DFT results

HISS predicts that V_O defect in the interface region of a-HfO2 on a-In2O3 (at a depth of 0.6 Å in amorphous In2O3 from interface 1, with 1 Hf and 2 In nearest neighbors, EF = E_VBM of a-In2O3, relative to molecular O2) (remark: one site in one model; not checked against measurements) has a formation energy (charge +1) of 0.91 eV and a formation energy (charge 0) of 3.36 eV. rev-vdW-DF2 predicts that the cyclo-C(CH2CH2)CHCHCHCH 1,3-cyclohexadiene Ir species adsorbed on Ir(100) (chd: 1,3-cyclohexadiene) (remark: this method missed its lab check; an adsorbate's ring lies on the surface, and has nearly left its metal; some starts fell apart, so it may be short-lived) has a formation energy (against Ir(s), CH4(g) and H2(g)) of 9.04 eV. RPBE//rev-vdW-DF2 gives SiHCl2 adsorbed on Ni/Si-terminated NiSi(111) precovered with 0.6 iPr-dad per nm² (1.54 nm² cell, iPr-dad: 1,4-diisopropyl-1,4-diazabutadiene) (remark: the same calculation in rev-vdW-DF2 missed its lab check on clean surfaces) a formation energy (against HCl(g), SiH4(g) and H2(g)) of -1.92 eV. rev-vdW-DF2 predicts that Al(CH3)Cp adsorbed on Al-terminated Ni2Al3(10-11) (remark: this method missed its lab check) has a formation energy (against Al(s), CH4(g) and H2(g)) of 5.23 eV. r2SCAN+rVV10//rev-vdW-DF2 predicts that RuHCl3 adsorbed on Al/Ru-terminated RuAl(110) (remark: the same calculation in rev-vdW-DF2 missed its lab check; the slab's lower magnetic state isn't used) has a formation energy (against Ru(s), HCl(g) and H2(g)) of -3.44 eV. HISS gives H_i near the interfaces of the HfO2/SiO2/Si(001) stack (1.3 Å into the amorphous SiO2 from interface 1, the upper (001) face of Si against SiO2, bonded to 1 Si at charge +1, bonded to 1 Si at charge -1, Fermi level at the VBM of Si, against H2 molecules) (remark: one site in one model; not checked against measurements) a formation energy (charge -1) of 1.52 eV. r2SCAN+rVV10//rev-vdW-DF2 predicts that Al(dmap) adsorbed on Al-terminated NiAl(100) (dmap: 1-dimethylamino-2-propoxide) (remark: the same calculation in rev-vdW-DF2 missed its lab check) has a formation energy (against Al(s), CH4(g), H2O(g), NH3(g) and H2(g)) of 2.04 eV. HSE06 predicts that substitutional N on the O site near the interface of Al2O3 on Al0.25Ga0.75N(0001) (1.0 Å into the amorphous Al2O3 from interface 1, the Ga face, (0001), of Al0.25Ga0.75N against Al2O3, at a site bonded to 2 Al + 1 Ga, Fermi level at the VBM of Al0.25Ga0.75N, against N2 molecules and O2 molecules) (remark: one site in one model; includes a wider rearrangement of the stack; not converged with the cell's size; not checked against measurements) has a formation energy (charge +4) of 1.20 eV and a formation energy (charge +2) of 2.32 eV. HISS predicts that H_i near the interfaces of the ZrO2/SiO2/Si(001) stack (0.7 Å into the amorphous SiO2 from interface 2, the first interface of SiO2 with ZrO2, bonded to 1 O at charge +1, bonded to 2 Zr at charge -1, Fermi level at the VBM of Si, against H2 molecules) (remark: one site in one model; not checked against measurements) has a formation energy (charge +1) of -0.50 eV. HSE06 (relaxed in HSE06) gives Cl on O's site in amorphous InGaZnO4 (cooled at 270 K/ps) (at an O site originally bonded to Ga at 1.82 Å, In at 2.14 Å, In at 2.32 Å, Fermi level at the conduction band minimum, against ½Cl2 and ½O2) (remark: a learned potential made the glass; not checked against measurements; one site in one model; includes a lasting rearrangement of the glass) a formation energy (charge +1) of 1.43 eV. optB88-vdW//rev-vdW-DF2 gives Cu(cyclo[CH2CH2CHCHCH2CHCHCH]) adsorbed on Al/Cu-terminated θ-CuAl2(101) (remark: the same calculation in rev-vdW-DF2 missed its lab check) a formation energy (against Cu(s), CH4(g) and H2(g)) of 7.68 eV. r2SCAN gives H interstitial defect in the vicinity of the orthorhombic HfO2(100)/a-Al2O3 interface (0.2 Å into the amorphous Al2O3 from interface 1, bonded to 1 O at charge +1, bonded to 2 Al at charge -1, Fermi level at the VBM of orthorhombic HfO2, against H2 molecules) (remark: one site in one model; its depth differs with its charge; not checked against measurements) a formation energy (charge -1) of 4.07 eV. HISS predicts that interstitial H near the interface of Si3N4 on Si(111) (0.6 Å into the amorphous Si3N4 from interface 1, bonded to 1 N at charge +1, bonded to 1 Si at charge -1, Fermi level at the VBM of Si, against H2 molecules) (remark: one site in one model; not checked against measurements) has a formation energy (charge -1) of 2.10 eV. optB88-vdW//rev-vdW-DF2 gives Zr(cyclo[CCHCHCHCH])(N(CH3)2)3 adsorbed on Al-terminated D023-ZrAl3(110) (remark: the same calculation in rev-vdW-DF2 missed its lab check) a formation energy (against Zr(s), CH4(g), NH3(g) and H2(g)) of 6.86 eV. HSE06 gives an interface-adjacent O interstitial in the Al2O3/GaN(0001) heterostructure (2.2 Å into the GaN from interface 1, the Ga face, (0001), of GaN against Al2O3, bonded to 4 Ga at charge +2, bonded to 3 Ga at charge -2, Fermi level at the VBM of GaN, against O2 molecules) (remark: one site in one model; includes a wider rearrangement of the stack; the defect moves or rebonds away from this site; its depth differs with its charge; not checked against measurements) a formation energy (charge +1) of -0.57 eV. HSE06 gives a Ga vacancy near the interface of SiO2 on the polar faces of GaN (3.3 Å into the GaN from interface 1, the Ga face, (0001), of GaN against SiO2, at a site bonded to 4 N, Fermi level at the VBM of GaN, against α-Ga) (remark: one site in one model; not converged with the cell's size; a hybrid's energy for a metal is a doubtful reference; not checked against measurements) a formation energy (charge -2) of 10.18 eV and a formation energy (charge -3) of 12.37 eV. HSE06 predicts that interstitial O near the interface of amorphous La2O3 on amorphous SiO2 (3.3 Å into the amorphous La2O3 from interface 1, bonded to 3 La + 1 O at charge 0, bonded to 4 La at charge -2, Fermi level at the VBM of amorphous La2O3, against O2 molecules) (remark: one site in one model; the defect moves or rebonds away from this site; not converged with the cell's size; not checked against measurements) has a formation energy (charge -2) of 3.12 eV. r2SCAN+rVV10//rev-vdW-DF2 predicts that Rh(cod)Cp adsorbed on Rh(211) precovered with 7.9 NH per nm² (1.78 nm² cell, cod: 1,5-cyclooctadiene) (remark: the same calculation in rev-vdW-DF2 missed its lab check on clean surfaces; the slab's lower magnetic state isn't used) has a formation energy (against Rh(cod)Cp(g)) of -1.28 eV. RPBE//rev-vdW-DF2 predicts that SiH3SiH2 adsorbed on Si-terminated CoSi2(111) precovered with 2.7 Me-amd per nm² (1.49 nm² cell, Me-amd: N,N'-dimethylacetamidinate) (remark: the same calculation in rev-vdW-DF2 missed its lab check on clean surfaces; the layer rearranges into a higher form than its reference, and a lower one may exist; the layer has a lower arrangement that the search missed) has a formation energy (against SiH4(g) and H2(g)) of 0.75 eV. HSE06 gives oxygen interstitial close to the amorphous Al2O3/amorphous In3GaZn2O8 interface (2.7 Å into the amorphous In3GaZn2O8 from interface 1, bonded to 1 In + 1 O + 1 Zn at charge +1, bonded to 2 Ga + 1 In at charge -2, Fermi level at the VBM of amorphous In3GaZn2O8, against O2 molecules) (remark: one site in one model; its depth differs with its charge; not checked against measurements) a formation energy (charge +1) of -0.44 eV. rev-vdW-DF2 predicts that Al(N(CH3)2)2 adsorbed on Al/Rh-terminated RhAl(110) precovered with 11.9 Al per nm² (A = 1.01 nm²) (remark: this method missed its lab check on clean surfaces) has a formation energy (against Al(s), CH4(g), NH3(g) and H2(g)) of 1.29 eV and a change in adsorption energy from the clean surface (positive if weaker) of 0.40 eV. HISS predicts that substitutional Hf on an Ga site near the amorphous HfO2/amorphous InGa3Zn2O8 interface (6.2 Å into the amorphous InGa3Zn2O8 from interface 1, at a site bonded to 5 O, Fermi level at the VBM of amorphous InGa3Zn2O8, against hcp Hf and α-Ga) (remark: one site in one model; a hybrid's energy for a metal is a doubtful reference; not checked against measurements) has a formation energy (charge +1) of -7.99 eV. r2SCAN+rVV10//rev-vdW-DF2 predicts that atomic Si adsorbed on Si-terminated IrSi(011) (axes b < a < c) precovered with 7.6 Si per nm² (A = 1.57 nm²) (remark: the same calculation in rev-vdW-DF2 missed its lab check on clean surfaces) has a formation energy (against SiH4(g) and H2(g)) of -0.51 eV and a change in adsorption energy from the clean surface (positive if weaker) of 0.16 eV. HISS predicts that an O vacancy near the interface of amorphous HfO2 on monolayer WS2 (1.6 Å into the amorphous HfO2 from interface 2, at a site bonded to 3 Hf, Fermi level at the VBM of monolayer WS2, against O2 molecules) (remark: one site in one model; the defect moves or rebonds away from this site; not converged with the cell's size; a lower structure may be missing; not checked against measurements) has a formation energy (charge +2) of -0.70 eV. HSE06 gives oxygen interstitial (O_i) in amorphous Ga-Zn oxide with Ga:Zn = 5:1 (site whose relaxed geometry at charge 0 is a peroxide anion, neighbors Ga at 1.92 and 2.02 Å for one O, Zn at 1.99 Å and Ga at 2.05 Å for its partner, EF at the bottom of the conduction band, ½O2 as reference) (remark: a learned potential made the glass; not checked against measurements, and a related check on crystals missed; one site in one model) a formation energy (charge 0) of 1.57 eV and a formation energy (charge -2) of -2.24 eV. HISS gives Si on C's site near the interface of SiO2 on 4H-SiC(1-100) (5.6 Å into the 4H-SiC from interface 2, at a site bonded to 4 Si, Fermi level at the VBM of 4H-SiC, against Si and graphite) (remark: one site in one model; not checked against measurements) a formation energy (charge +2) of 4.01 eV, a formation energy (charge +1) of 3.87 eV and a formation energy (charge 0) of 4.37 eV. HSE06 predicts that interstitial H near the GeO2/Ge(110) interface (5.6 Å into the amorphous GeO2 from interface 2, bonded to 1 O at charge +1, bonded to 1 O at charge -1, Fermi level at the VBM of Ge, against H2 molecules) (remark: one site in one model; not checked against measurements) has a formation energy (charge +1) of 0.01 eV. r2SCAN predicts that a Si vacancy near the interface of pseudomorphic Si0.5Ge0.5 on Si(001) (4.8 Å into the Si from interface 1, at a site bonded to 4 Si, Fermi level at the VBM of Si0.5Ge0.5, against Si) (remark: one site in one model; not checked against measurements) has a formation energy (charge +1) of 4.38 eV, a formation energy (charge 0) of 4.02 eV, a formation energy (charge -1) of 4.06 eV and a formation energy (charge -2) of 4.20 eV. HSE06 predicts that oxygen interstitial (O_i) in amorphous In-Ga oxide with In:Ga = 3:1 (site hosting a peroxo group at defect charge 0, one O neighboring Ga at 2.07 Å and In at 2.25 and 2.61 Å, its partner In at 2.05 and 2.19 Å, Fermi level at the bottom of the conduction band, with respect to 1/2 O2) (remark: a learned potential made the glass; not checked against measurements, and a related check on crystals missed; one site in one model; includes a lasting rearrangement of the glass) has a formation energy (charge -2) of -0.11 eV. optB88-vdW//rev-vdW-DF2 gives Al(CH3)2* on Al/Ir-terminated IrAl(110) precovered with 2.9 PF3/nm² (A = 1.02 nm²) (remark: the same calculation in rev-vdW-DF2 missed its lab check on clean surfaces; a bond is so stretched that an adsorbate may be little more than its pieces) a formation energy (against Al(s), CH4(g) and H2(g)) of -0.53 eV and a change in adsorption energy from the clean surface (positive if weaker) of 0.00 eV. r2SCAN+rVV10//rev-vdW-DF2 predicts that SiHI2 adsorbed on Si-terminated NbSi2(10-12) precovered with 7.8 CH3 per nm² (1.53 nm² cell) (remark: the same calculation in rev-vdW-DF2 missed its lab check on clean surfaces; the surface itself rearranges; the layer rearranges into a higher form than its reference, and a lower one may exist; an adsorbate has partly split; may include a further rebuilding of the surface) has a formation energy (against HI(g), SiH4(g) and H2(g)) of -1.72 eV. HISS gives Al on Si's site near the interface of SiO2 on the polar faces of Al0.25Ga0.75N (5.9 Å into the amorphous SiO2 from interface 1, the metal face, (0001), of Al0.25Ga0.75N against SiO2, at a site bonded to 4 O, Fermi level at the VBM of Al0.25Ga0.75N, against fcc Al and Si) (remark: one site in one model; a hybrid's energy for a metal is a doubtful reference; not checked against measurements) a formation energy (charge +1) of 2.35 eV, a formation energy (charge 0) of 2.93 eV and a formation energy (charge -1) of 3.89 eV.